Calculated properties

At the r2SCAN+rVV10 level, the band of the O-H stretch of OH bonded to Hf and Si (one mode per cell) at the reacting site after the step O-HfCl3* + MeNH2 → O-HfCl2(NHMe)* + HCl (earlier: HfCl4 binds at O-H and loses Cl as HCl) on OH-terminated α-cristobalite SiO2(101) with 4.9 single Si-OH groups per nm² (in-plane cell area of 1.6 nm²) (remark: not checked against measurements; the product may have lower forms) shows a surface-normal component of the infrared intensity per cell of 15 km/mol.

At the PW6B95-D3(BJ)//ωB97X-D3(BJ) level, the gas-phase reaction Ru(C2H5)Cp(CO)2 + SiF(OH)(OSiH3)2 → Ru(OSiF(OSiH3)2)Cp(CO)2 + C2H6 (second reactant: a molecular model of a silanol beside a fluoride; surface modeled: silica) (remark: not checked against measurements; one step's saddle wasn't found in DFT) shows a relative enthalpy ΔH of the singlet TS in step 1 of 2 at 298 K (separated reactants as zero) of 112.8 kJ mol⁻¹.

According to LAK on r2SCAN geometries, an O atom (bonded to 1 In and 3 Zn; 2.94 Å from the defect) at an O vacancy (charge +2; the missing O was bonded to 1 In and 3 Zn; nearest metals Zn at 1.7 Å, Zn at 1.9 Å, Zn at 2.5 Å, In at 2.7 Å and Zn at 3.3 Å) in amorphous In-Zn oxide (In:Zn = 1:5) (remark: such values missed their lab check; a learned potential made the glass; includes a lasting rearrangement of the glass) has a nuclear quadrupole coupling constant C_Q of ¹⁷O of 2.33 MHz.

According to r2SCAN+rVV10, SF6 adsorbed on amine-functionalized monoclinic HfO2(001) with bridging NH2 and bridging OH at 3.8 and 3.8 per nm², respectively (molecularly adsorbed at 0.95 per nm²) (remark: the surface is metastable, as it has a lower form) has a deformation energy of the surface of 0.00 eV, a deformation energy of the adsorbate of 0.00 eV, an adsorbate-slab interaction energy, excluding deformation energies of -0.36 eV and a non-local dispersion part of the adsorption energy of -0.27 eV.

At the BEEF-vdW on rev-vdW-DF2 geometries level, an ordered monolayer of the carboxylic acid C7HF5O2 (R-COOH → RCOO* + ½ H2, R = pentafluorophenyl) on adsorbate-free TiN(100) (3.2 molecules per square nanometre, with 2 in the computational cell) (remark: not checked against measurements) shows a ΔE_rxn per molecule (vs uncoated surface + gas, negative if favourable) of -2.42 eV and a work function of the surface without the monolayer of 3.14 eV.

At the PBEsol on r2SCAN geometries level, Hf_Mo in MoN (molybdenum mononitride) (Pnma, orthorhombic) (chemical potentials bounded by the elemental phases or spontaneous vacancy formation, competing compounds not considered) (remark: not checked against measurements; the perfect host can distort, which makes this less sure) shows a defect formation energy of dissolved Hf, Mo-rich chemical potentials, bulk Hf reference of -2.02 eV and a defect formation energy of dissolved Hf, N-rich chemical potentials, bulk Hf reference of -3.09 eV.

According to r2SCAN on HSE06 geometries, the Mg_Ga–Ca_Ga pair in wurtzite gallium(III) nitride (P63mc, hexagonal) (charge 0, spin 1, about C1 symmetry, nucleus: Ca with 4 N at 2.19 to 2.27 Å, part of the defect, 2.23 Å from the atom with the most spin) (remark: the isotropic part lacks core polarization) has a ⁴³Ca Fermi contact coupling of -9.34 MHz and an anisotropic ⁴³Ca hyperfine constant b (A∥ = a + 2b) of -2.86 MHz.

At the TASK on r2SCAN geometries level, anatase TiO2 (I41/amd) containing 9.1×10²⁰ cm⁻³ substitutional Sb on Ti sites (3.12% site fraction) (periodic dopants in the neutral charge state, lattice vectors of the r2SCAN-relaxed undoped host, spin-orbit effects omitted) (remark: not checked against measurements) shows an electron–dopant scattering potential (rms matrix element × cell volume) for states 0.66 Å⁻¹ apart and 0.12 eV from the band edge of 36 eV Å³.

According to optB88-vdW//rev-vdW-DF2, acac adsorbed on Al-terminated θ-CuAl2(001) precovered with 10.9 Al per nm² (1.83 nm² cell, acac: acetylacetonate) (remark: the same calculation in rev-vdW-DF2 missed its lab check on clean surfaces; the surface itself rearranges; the layer rearranges into a higher form than its reference, and a lower one may exist; the clean surface's cell may differ in width) has a weakening of adsorption relative to the clean surface (positive if weaker) of 0.36 eV.

According to hybrid DFT (HSE06), Sn on In's site next to interstitial O in bixbyite In2O3 (Ia-3) (charge 0, spin 1/2, on the In site with 6 O at a mean 2.19 Å, about C1 symmetry, nucleus: Sn with 7 O at 2.04 to 2.22 Å, part of the defect, 2.04 Å from the atom with the most spin) (remark: this charge is never the stable one; the isotropic part lacks core polarization) has a smallest-magnitude ¹¹⁹Sn A-tensor principal component of 300 MHz, a principal ¹¹⁹Sn hyperfine coupling constant of intermediate magnitude of 303 MHz and a principal ¹¹⁹Sn hyperfine coupling constant of largest magnitude of 328 MHz.

At the harmonic transition-state theory on optB88-vdW//rev-vdW-DF2 level, the reaction Mo(PhMe)2* + O* → Mo(PhMe)* + cyclo[C(CH3)(O)CHCHCHCHCH]* on Mo(110) (remark: the same calculation in rev-vdW-DF2 missed its lab check on barriers; an adsorbate's ring lies on the surface, and has nearly left its metal; the path may rise further; only an estimate, as no saddle converged) shows a lg(k_rev/s⁻¹) at 300 °C, site-normalised, unit coverages of -9.7.

At the HSE06 on r2SCAN geometries level, an O atom (neighbours Ga at 1.90 Å (which has 3 O), In at 2.16 Å (6 O), In at 2.20 Å (5 O); 4.43 Å from the defect) at an O vacancy holding one H (charge 0; as H on metal; the missing O was bonded to 1 In and 2 Ga; nearest metals Ga at 1.8 Å, In at 2.1 Å, Ga at 2.8 Å, In at 3.5 Å and Ga at 3.7 Å) in amorphous In-Ga oxide (In:Ga = 1:1) (remark: a learned potential made the glass; it may ionize in a larger cell; this form is never the stable one in HSE06) shows a s-like net spin within the atom's PAW radius of 0.008 electrons and a np↑ − np↓ within the atomic PAW sphere of 0.057 electrons.

At the G0W0@ωB97X-D3(BJ)//ωB97X-D3(BJ) level, gaseous Ni(CO)3 (name: tricarbonylnickel) (remark: not checked against measurements) shows a binding energy of occupied level 7, counted from the highest, with levels of like energy grouped of 19.2 eV, a binding energy of occupied level 8, counted from the highest, with levels of like energy grouped of 19.4 eV and a binding energy of occupied level 9, counted from the highest, with levels of like energy grouped of 35.2 eV.

According to r2SCAN+rVV10, a polar o-phase (Pca21) Hf0.5Zr0.5O2 (111) layer between two grounded Pt (111) contacts (cation-ordered monodomain film of 10 cation layers, fcc Pt electrodes strained to the film lattice, sharp interfaces, P relative to cubic fluorite, layer index increasing along P) (remark: not checked against measurements; an electrode reconstructed) has an out-of-plane polar displacement of cations relative to anions in cation layer 1 of 0.13 Å, an out-of-plane polar displacement of cations relative to anions in cation layer 2 of 0.17 Å, an out-of-plane polar displacement of cations relative to anions in cation layer 3 of 0.17 Å, an out-of-plane polar displacement of cations relative to anions in cation layer 4 of 0.17 Å, an out-of-plane polar displacement of cations relative to anions in cation layer 5 of 0.17 Å and an out-of-plane polar displacement of cations relative to anions in cation layer 6 of 0.17 Å.

According to binary-encounter-Bethe (BEB) theory on G0W0 levels//ωB97X-D3(BJ), gaseous P(SiH3) (name: (silyl)phosphorus) (remark: not checked against measurements) has a total ionization cross section at an incident electron energy of 70 eV of 8.60 Å², a total ionization cross section at an incident electron energy of 100 eV of 7.86 Å², a total ionization cross section at an incident electron energy of 200 eV of 5.69 Å², a total ionization cross section at an incident electron energy of 500 eV of 3.10 Å² and a total ionization cross section at an incident electron energy of 1000 eV of 1.82 Å².

At the ωB97X-D3(BJ) level, the transition state of the gas-phase ligand exchange Pt(CH3)2(cod) + SiH2I2 → Pt(CH3)(cod)I + SiH2ICH3 (singlet path, step 2 of 2; cod: 1,5-cyclooctadiene) shows an imaginary frequency magnitude of 225 cm^-1, a Pt···Si separation in the additional bonding contact between the reactants of 2.59 Å, a Pt-Si Mayer bond order (extra bond between the reactants) of 0.35 and a Hirshfeld group charge Q of the atoms originating from the first reactant of 0.37 e.

At the DFT (PBEsol) level, Mg randomly substituted for Al in RhAl (rhodium aluminide) (Pm-3m, cubic) (Al-site fraction 50%, overall site fraction 25.0/100) shows a g(EF), electronic density of states per atom at the Fermi level of 0.29 states/(eV atom).

At the hybrid DFT (HSE06) level, P_S in zincblende zinc sulphide (overall spin moment 0 μB when the defect charge is +1, 1 μB when it is 0) (remark: such values missed their lab check) shows an E_rel (q = 0, from the q = +1 geometry) of 2.77 eV.

At the HISS level, Fe_Mg in MgO (magnesia) (Fm-3m, cubic) (overall spin moment 4 μB when the defect charge is +2, 5 μB when it is +1) (remark: this method missed its lab check) shows a (+1/+2) level relative to the valence band maximum of 0.39 eV and a (+1/+2) level's depth below the conduction band minimum of 7.42 eV. Experiment gives MgO (Fm-3m) a defect level below the conduction band of 3.31 eV (for Fe, donor, Fe2+/Fe3+ on Mg site, thermal ionisation, bulk) and a defect level below the conduction band of 3.3 eV (single crystal, for Fe, donor, Fe2+/Fe3+ on Mg site, high-temperature conductivity).

According to one-shot HSE06 on r2SCAN+rVV10 orbitals and geometries, c-CeO2(111) (fluorite, Fm-3m, free-standing slab, 6 cation layers) (1×2, bare, 1 Hf for Ce per cell (102 Å²), dopants in the topmost cation layer) (remark: the same calculation in r2SCAN+rVV10 missed its lab check) has a segregation energy from the film's middle (negative if favorable) of 0.208 eV per Hf.

At the DD-PBE0 on HSE06 geometries level, the S_O–Li_Ga pair in β-gallium(III) oxide (charge +1, spin 1/2, on the Ga site with 4 O at a mean 1.84 Å and the O site with 3 Ga at a mean 1.91 Å, about C1 symmetry, nucleus: Ga with 5 O at 1.93 to 2.07 Å and 1 S at 2.38 Å, 2.38 Å from the atom with the most spin) (remark: this charge is never the stable one; the isotropic part lacks core polarization) shows an isotropic hf interaction constant a of ⁶⁹Ga of -52.7 MHz and a Ga-69 dipolar hyperfine constant A_dip (A∥ = A_iso + 2A_dip) of -1.26 MHz.

At the r2SCAN+rVV10 level, one Se atom on isolated graphene with one C6 ring removed and the dangling bonds of its 6 rim carbons each saturated by one H (remark: r2SCAN+rVV10 missed the one such barrier measured; the atom probably desorbs more easily than it passes) shows a barrier to cross the sheet from the site where it first adsorbs of 1.23 eV.

At the hybrid DFT (HSE06) level, the Zn_Si–Ge_Si pair in diamond cubic silicon (overall spin moment 2 μB when the defect charge is 0, 1 μB when it is -1) (remark: the spin is unsure) shows a (-1/0) level relative to the valence band maximum of 0.31 eV and a (-1/0) level's depth below the conduction band minimum of 0.83 eV.

According to DFT (r2SCAN), an In atom (bonded to 6 O; 3.59 Å from the defect) at interstitial H (charge +1; as a hydroxyl; nearest metals In at 2.6 Å, In at 2.8 Å, In at 2.8 Å, Ga at 3.3 Å and In at 3.6 Å) in a-In-Ga-O (cation ratio In:Ga = 2:1) (remark: such values missed their lab check, which had only other elements; a learned potential made the glass) has a nuclear quadrupole interaction constant C_Q(¹¹⁵In) of 154 MHz and an asymmetry ηQ of the quadrupole coupling tensor of 0.61.